Computed values

Calculations on Sc2Ni9Ga (P4/mmm) (biaxial ε_∥ = -2.4%, (001) plane) with r²SCAN (remark: doubtful) yield a strain energy per atom of 9.447 meV atom⁻¹ and a half-trace of the in-plane stress tensor (compression negative) of -5.539 GPa.
With GGA-PBEsol, we obtain for NbCr3Al2C2 (P3m1) (biaxial ε_∥ = -1%, (0001) plane) a strain energy per atom of 2.823 meV atom⁻¹ and a half-trace of the in-plane stress tensor (compression negative) of -3.819 GPa.
With MACE-MPA-0 (machine-learned potential), we obtain for Ta11Cr (Cmmm) (+2.4% biaxial (001) strain at constant perpendicular cell length) a strain energy per atom of 25.39 meV atom⁻¹ and a half-trace of the in-plane stress tensor (compression negative) of 8.812 GPa.
Calculations on Fe7InN2 (Fm-3m) (+1.5% biaxial strain in the (001) plane, other dimensions held) with PET-OMat-S (machine-learned potential) yield a strain energy per atom of 6.042 meV atom⁻¹ and a half-trace of the in-plane stress tensor (compression negative) of 5.334 GPa.
Calculations on HfS3 (P21/m) ([010] axis strained uniaxially by +1%) with r2SCAN+D3(BJ) yield a strain energy per atom of 0.954 meV atom⁻¹ and a uniaxial stress σ (positive in tension) of 1.579 GPa.
With PET-OMAD-S (machine-learned potential), we obtain for HfSnO4 (Pmn21) ([001] axis strained uniaxially by +2%) a strain energy per atom of 1.766 meV atom⁻¹ and a uniaxial stress σ (positive in tension) of 2.506 GPa.
With BKS (force field), we obtain for beta-quartz SiO2 ([0001] axis strained uniaxially by +0.8%) a strain energy per atom of 0.287 meV atom⁻¹ and a uniaxial stress σ (positive in tension) of 0.842 GPa.
Calculations on ordered MgS0.125Se0.875 (P3m1) (biaxial ε_∥ = -4.5%, (0001) plane) with PET-OMat-S (machine-learned potential) yield a strain energy per atom of 27.34 meV atom⁻¹ and a half-trace of the in-plane stress tensor (compression negative) of -3.824 GPa.
Calculations on Zr2OsCo (R-3m) (+3% biaxial (110) strain at constant perpendicular cell length) with SevenNet-0 (machine-learned potential) (remark: not the ground state) yield a strain energy per atom of 34.20 meV atom⁻¹ and a half-trace of the in-plane stress tensor (compression negative) of 10.02 GPa.
With MACE-MPA-0 (machine-learned potential), we obtain for Ti2Si5C7 (R3m) (-2.25% biaxial (0001) strain at constant perpendicular cell length) a strain energy per atom of 18.27 meV atom⁻¹ and a half-trace of the in-plane stress tensor (compression negative) of -11.95 GPa.
With CHGNet 0.3.0 (machine-learned potential), we obtain for ordered GaP0.6As0.4 (C2) (biaxial ε_∥ = -3%, (010) plane) a strain energy per atom of 5.916 meV atom⁻¹ and a half-trace of the in-plane stress tensor (compression negative) of -1.383 GPa.
With EAM (force field), we obtain for AgCu8 (P-31m) (+1% uniaxial strain along [1-100]) a strain energy per atom of 0.445 meV atom⁻¹ and a uniaxial stress σ (positive in tension) of 1.117 GPa.
Calculations on ZrNbCN (Pmma) (+1% biaxial (001) strain at constant perpendicular cell length) with SevenNet-0 (machine-learned potential) yield a strain energy per atom of 4.503 meV atom⁻¹ and a half-trace of the in-plane stress tensor (compression negative) of 5.947 GPa.
With DFT-LDA, we obtain for TiSi2O6 (C2) (+5.4% shear strain between [001] and [010]) a strain energy per atom of 1.697 meV atom⁻¹ and a shearing stress of 0.836 GPa.
Calculations on Ag2HgSiSe2Te2 (Pm) ([001] axis strained uniaxially by -1.2%) with MACE-MPA-0 (machine-learned potential) yield a strain energy per atom of 0.434 meV atom⁻¹ and a uniaxial stress σ (positive in tension) of -0.384 GPa.
With DFT-LDA, we obtain for PbSn2Mg2Te5 (I4mm) (+3% uniaxial strain along [110], other dimensions held) a strain energy per atom of 9.708 meV atom⁻¹ and a uniaxial stress σ (positive in tension) of 3.321 GPa.